| formula | case | functional | remark | result |
|---|---|---|---|---|
| a free-standing (011) film of 8 cation layers cut from polar orthorhombic (Pca21) ZrO2 | polar axis c, 1×2 cell, with 1 × (OH⁻ added on the positive face and H⁺ added on the negative face) per 76 Å² cell | r2SCAN+rVV10 | not checked against measurements; includes the effect of the field from its faces' net charge; rough, as the bare film leaves this phase | adsorption energy ΔE_ads of H2O on the bare slab, normalized per pair of surface charges added (negative if stabilizing) 0.205 eV |
| free-standing (001) slab of polar orthorhombic (Pca21) HfO2 with 6 cation layers | polar axis [001], 2 NH3 added to each side of the 26 Å² surface cell, positive and negative refer to the as-cut polarization | HSE06 on r2SCAN+rVV10 geometries | not checked against measurements; the film left that phase as it relaxed, and what it became depends on the search; rough, as the bare film leaves this phase | [E(slab + n NH3) − E(bare slab) − n E(NH3)]/n -0.656 eV |
| free-standing (011) slab of polar orthorhombic (Pca21) Hf0.5Zr0.5O2 with 8 cation layers | c as the polar axis, Hf layers alternating with Zr layers, each surface carrying 3 adsorbed HF per 37 Å² | PBEsol on r2SCAN+rVV10 geometries | not checked against measurements; includes the effect of the field from its faces' net charge; rough, as the bare film leaves this phase | [E(slab + n HF) − E(bare slab) − n E(HF)]/n -1.558 eV |